We ran SOGGA on a Li dopant on a Zn site in HfIr2Zn in Fm-3m (site fraction 1/8) (remark: doubtful) and found that its density of states within about 0.4 eV of the Fermi level is 0.184 states/eV per atom. When Ag substituting for Au in Y5Ru2Au in Fmmm (1 in 4) is calculated with optB88-vdW, the density of states within about 0.4 eV of the Fermi level is 0.811 states/eV per atom. We ran r²SCAN+D3(BJ)-ATM on Y10In3Te3 in P-62m and found that its density of states within about 0.4 eV of the Fermi level is 0.694 states/eV per atom. When a Sc dopant on a Nb site in Ta2NbMo5 in I4/mmm (site fraction 1/4) is calculated with PBEsol, the density of states within about 0.4 eV of the Fermi level is 0.653 states/eV per atom. When Zr substituting for Nb (next to 12 Nb, 1 Pd and 1 W) in Nb6WPd in I4/mmm (1 in 24) is calculated with r²SCAN+SOC, the density of states within about 0.4 eV of the Fermi level is 0.815 states/eV per atom. We ran r2SCAN on Y4FeZn3 in P4/mmm and found that its density of states within about 0.4 eV of the Fermi level is 0.929 states/eV per atom, its spin polarisation near the Fermi level is -26.21 % and its largest spin moment on one atom is 2.824 μB. When a neutral Pd-on-Al antisite in BaPd2Al in R-3m (52-atom cell) is calculated with PBEsol, the density of states within about 0.4 eV of the Fermi level is 0.450 states/eV per atom. We ran r2SCAN on a neutral Cr vacancy in Ta2CrC3 in P-3m1 (48-atom cell) and found that its density of states within about 0.4 eV of the Fermi level is 0.277 states/eV per atom, its spin polarisation near the Fermi level is 17.12 %, its net spin moment of the cell is 15.47 μB and its largest spin moment on one atom is 2.331 μB. When HfTaPtS6 in Cm is calculated with rev-vdW-DF2 (remark: doubtful: it relaxed to a cell whose proportions differ from the given one's by over 8%), the density of states within about 0.4 eV of the Fermi level is 0.416 states/eV per atom. We ran SOGGA on CaNi4Sn6 in I-42m and found that its density of states within about 0.4 eV of the Fermi level is 0.538 states/eV per atom. When a neutral As vacancy (site 1 of 3) in Ta2Nb4As3P3 in Imm2 (48-atom cell) is calculated with HSE06, the density of states within about 0.4 eV of the Fermi level is 0.203 states/eV per atom. We ran HSE06 on YRu2Ga2C in P4/mmm and found that its density of states within about 0.4 eV of the Fermi level is 0.340 states/eV per atom. We ran rMS-RPBEl on a neutral W-on-Al antisite (next to 8 Al, 2 Nb and 2 Ta) in TaNbWAl9 in Fmm2 (36-atom cell) and found that its density of states within about 0.4 eV of the Fermi level is 0.359 states/eV per atom. We ran LDA on 2H-NbSe2 (remark: doubtful: the average over energy may be far from the value at the Fermi level itself, and can even change the other way) and found that its density of states within about 0.4 eV of the Fermi level is 0.759 states/eV per atom. When an Ag dopant on a Cu site (site 1 of 3) in Ru2Co3Cu5 in P-6m2 (20% Ag-doped) is calculated with PBEsol, the density of states within about 0.4 eV of the Fermi level is 0.818 states/eV per atom, the spin polarisation near the Fermi level is -11.91 %, the net spin moment of the cell is 3.464 μB and the largest spin moment on one atom is 1.361 μB. We ran HSE06 on BaInP in Pnma and found that its density of states within about 0.4 eV of the Fermi level is 0.126 states/eV per atom.